First-principles data

crystal  system  functional  remark  result
a-HfO2/a-In2O3 stack  O atom (bonded to 4 Hf at 2.15 to 2.24 Å; 5.1 Å into the amorphous HfO2 from the interface) in a stack  PBEsol ΔSCF on HSE06 geometries  atoms' shifts narrowly missed their lab check; one small model of the interface; includes this model's interface dipole  core-level O 1s binding-energy shift (relative to the mean line inside the amorphous In2O3) 0.26 eV; initial-state part of the O 1s shift (relative to the mean line inside the amorphous In2O3) -0.15 eV; final-state (screening) part of the O 1s shift (relative to the mean line inside the amorphous In2O3) 0.41 eV
amorphous In-Ga-Zn oxide (In:Ga:Zn = 1:1:2)  Ga atom (neighbours O at 1.85, 1.85 and 1.86 Å; nearest metal Ga at 3.10 Å; 1.73 Å from the defect) with the most spin in its sphere at an O vacancy (charge +1; the missing O was bonded to 1 In, 1 Ga and 2 Zn; nearest metals Ga at 1.7 Å, Zn at 2.2 Å, In at 2.4 Å, Zn at 2.9 Å and Ga at 3.2 Å)  r2SCAN  not checked against measurements; a learned potential made the glass; this method's Ga and In couplings were 30 to 70% too small in two measured radicals; the isotropic part lacks core polarization; this form is never the stable one in HSE06  isotropic ⁶⁹Ga hyperfine coupling 1564 MHz; principal ⁶⁹Ga hyperfine value (smallest in size) 1496 MHz; principal ⁶⁹Ga hyperfine value (middle in size) 1498 MHz; principal ⁶⁹Ga hyperfine value (largest in size) 1698 MHz
amorphous In-Ga-Zn oxide (In:Ga:Zn = 2:1:1)  H atom (of a hydroxyl; nearest O at 1.004 and 1.69 Å; its O has Ga at 1.87 Å (which has 4 O), Ga at 1.92 Å (5 O)) at an O vacancy holding two H (charge +2; as one H on metal and a hydroxyl; the missing O was bonded to 2 Ga and 1 Zn; nearest metals Ga at 1.8 Å, Ga at 1.9 Å, Zn at 2.1 Å, Ga at 2.5 Å and Ga at 3.7 Å)  HSE06 on r2SCAN geometries  such values missed their lab check, which had only other elements; a learned potential made the glass  quadrupole coupling C_Q of ²H 0.187 MHz; field-gradient asymmetry η 0.09
BF3/Rh(211) adsorption system  -  r2SCAN+rVV10//rev-vdW-DF2  the same calculation in rev-vdW-DF2 missed its lab check; the slab's lower magnetic state isn't used  adsorption energy (negative if bound) -0.40 eV; formation energy (against HF(g), BH3(g) and H2(g)) -4.69 eV
β-Si3N4(0001) with 6.0 OH and 6.0 NH per nm²  reaction Ru(tmm)(CO)3 → Ru(tmm)(CO)2* + CO (Ru(tmm)(CO)3 = tricarbonyl(trimethylenemethane)ruthenium) at a full inhibitor layer of (dimethylamino)trimethylsilane (bound by SiMe3(NMe2) + H* → SiC3H9* + C2H7N; 2.0 per nm²), 1.50 nm² cell, gas at 10 Pa  transition-state theory on rev-vdW-DF2//r2SCAN+rVV10  not checked against measurements; a higher saddle may lie on the way; an unconfirmed saddle; the slab has a lower form; with estimated vibrations  Arrhenius activation energy of the reaction from the adsorbed state (250 °C) 3.15 eV; log10 of the rate constant of the reaction from the adsorbed state in s⁻¹ (250 °C) -16.8; log10 of the reverse rate constant in s⁻¹ (250 °C) 8.2; log10 of the reaction probability per collision (250 °C) -31.9
fourth transition state in the aqueous cleavage of the Si-N bond of Si(NHSiH3)(NH2)2-NHSiH3 (a cluster model of silicon nitride) by water (helped by H3PO4)  3 further explicit waters, etchant at 1 mol/L, associative path; at this point: H transfer  B3LYP-D4/C-PCM  -  Si-N distance (bond to the leaving group) 1.803 Å; magnitude of the imaginary frequency 931 cm-1
4H-silicon carbide  interstitial phosphorus atom (P(i)), 4H host, 1×10²⁰ defects per cm³ in charge state +3, scattering by free electrons and holes omitted  PBEsol (partly with r2SCAN force constants) + T-matrix and Boltzmann transport  the same calculation in r2SCAN missed its lab check on dopants that give free carriers; the defect's scattering is probably a little low; from a small supercell, whose images affect the defect strongly; the force constants are rough  mean phonon-defect scattering rate from the force-constant change alone (2 THz) 0.078 ns⁻¹; mean phonon-defect scattering rate from the force-constant change alone (3 THz) 0.45 ns⁻¹; mean phonon-defect scattering rate from the force-constant change alone (4 THz) 1.7 ns⁻¹; mean phonon-defect scattering rate from the force-constant change alone (6 THz) 14 ns⁻¹; mean phonon-defect scattering rate from the force-constant change alone (8 THz) 150 ns⁻¹; mean phonon-defect scattering rate from the force-constant change alone (12 THz) 160 ns⁻¹
gas-phase dissociation PhEt⁺ → C8H9⁺ (SMILES C[CH]c1ccccc1) + H  parent molecule: ethylbenzene  ωB97M-V//ωB97X-D3(BJ)  not checked against measurements  dissociation energy at 0 K 1.86 eV